DD-PBE0 on HSE06 geometries predicts that the Sn–vacancy pair in diamond cubic Si (charge 0, spin 1, about D3d symmetry, nucleus: Si with 3 Si at 2.35 to 2.40 Å and 1 Sn at 2.86 Å, with the most spin, mean of 6 alike) (remark: the ground state is unsure) has a spin-up minus spin-down electron count in the atom's Voronoi cell of 0.173 electrons. PBEsol on HSE06 geometries predicts that a phosphorus–gallium divacancy in zinc-blende GaP [F-43m] (charge +2, spin 1, about Cs symmetry, nucleus: P with 4 Ga at 2.36 to 2.37 Å, 3.87 Å from the atom with the most spin) has a spin-up minus spin-down electron count in the atom's Voronoi cell of 0.041 electrons. r2SCAN on HSE06 geometries gives a complex of the H interstitial and N replacing C in 4H-SiC (4H polytype, charge +1, spin 1/2, on the quasi-cubic site of C, about Cs symmetry, nucleus: C with 4 Si at 1.89 to 1.90 Å and 1 H at 2.06 Å, 2.06 Å from the atom with the most spin, mean of 2 alike) (remark: this charge is never the stable one) a spin-up minus spin-down electron count in the atom's Voronoi cell of 0.059 electrons. DD-PBE0 on HSE06 geometries predicts that a complex of the H interstitial and the Si vacancy in zinc-blende SiGe [F-43m] (an ordered alloy, charge 0, spin 1/2, about Cs symmetry, nucleus: Si with 4 Ge at 2.40 to 2.41 Å, 2.4 Å from the atom with the most spin, mean of 2 alike) has a spin-up minus spin-down electron count in the atom's Voronoi cell of 0.042 electrons. HSE06 gives C on Si's site next to O on N's site in β-Si3N4 [P63/m] (charge -2, spin 1/2, on the N site with 3 Si at a mean 1.74 Å, about C1 symmetry, nucleus: Si with 4 N at 1.74 to 1.76 Å, 2.92 Å from the atom with the most spin) a spin-up minus spin-down electron count in the atom's Voronoi cell of 0.018 electrons, a spin-up minus spin-down s occupation in the atom's PAW sphere of 0.004 electrons, a p-orbital spin population in the atom's PAW sphere of 0.006 electrons and a d-orbital spin population in the atom's PAW sphere of 0.003 electrons. r2SCAN on HSE06 geometries gives N on O's site in HfSiO4 [I41/amd] (charge 0, spin 1/2, about Cs symmetry, nucleus: Si with 3 O at 1.62 Å and 1 N at 1.71 Å, 1.71 Å from the atom with the most spin) a spin-up minus spin-down electron count in the atom's Voronoi cell of 0.010 electrons. r2SCAN on HSE06 geometries gives a complex of the O vacancy and La replacing Hf in m-HfO2 (charge +2, spin 1/2, on the O site with 3 Hf at a mean 2.08 Å, about C1 symmetry, nucleus: Hf with 6 O at 1.98 to 2.13 Å, 2.13 Å from the atom with the most spin) a spin-up minus spin-down electron count in the atom's Voronoi cell of -0.021 electrons. PBEsol on HSE06 geometries gives Fe replacing Hf in monoclinic HfZrO4 [Pc] (polar orthorhombic phase, Hf and Zr in alternate (001) planes, charge 0, spin 3, about C1 symmetry, nucleus: Zr with 7 O at 2.02 to 2.29 Å, 3.69 Å from the atom with the most spin) (remark: a lower, rearranged state exists; not a gapped ground state in this method) a spin-up minus spin-down electron count in the atom's Voronoi cell of 0.013 electrons. HSE06 predicts that Tc replacing Si in alpha-quartz SiO2 [P3_221] (charge +2, spin 1/2, about C2 symmetry, nucleus: Tc with 4 O at 1.74 to 1.75 Å, part of the defect and with the most spin) has a spin-up minus spin-down electron count in the atom's Voronoi cell of 0.659 electrons, a spin-up minus spin-down s occupation in the atom's PAW sphere of 0.004 electrons, a p-orbital spin population in the atom's PAW sphere of -0.005 electrons, a d-orbital spin population in the atom's PAW sphere of 0.648 electrons and a N_f↑ − N_f↓ in the atom's PAW sphere of -0.001 electrons. HSE06 gives B on Si's site next to a vacancy of N in Si2N2O [Cmc21] (charge -1, spin 1/2, about C1 symmetry, nucleus: Si with 1 O at 1.68 Å, 2 N at 1.81 to 1.83 Å and 1 Si at 2.48 Å, 2.92 Å from the atom with the most spin) (remark: this charge is never the stable one) a spin-up minus spin-down electron count in the atom's Voronoi cell of 0.237 electrons, a spin-up minus spin-down s occupation in the atom's PAW sphere of 0.017 electrons, a p-orbital spin population in the atom's PAW sphere of 0.049 electrons and a d-orbital spin population in the atom's PAW sphere of 0.026 electrons. DD-PBE0 on HSE06 geometries gives Co replacing Ga in monoclinic Ga2O3 (charge -1, spin 3/2, on the Ga site with 6 O at a mean 2.00 Å, about Cs symmetry, nucleus: Co with 6 O at 2.00 to 2.18 Å, part of the defect and with the most spin) a spin-up minus spin-down electron count in the atom's Voronoi cell of 2.745 electrons. PBEsol on HSE06 geometries predicts that As on Ga's site in zinc-blende GaAs [F-43m] (charge +1, spin 1/2, about Td symmetry, nucleus: Ga with 4 As at 2.45 to 2.46 Å, 4.7 Å from the atom with the most spin, mean of 6 alike) has a spin-up minus spin-down electron count in the atom's Voronoi cell of 0.000 electrons.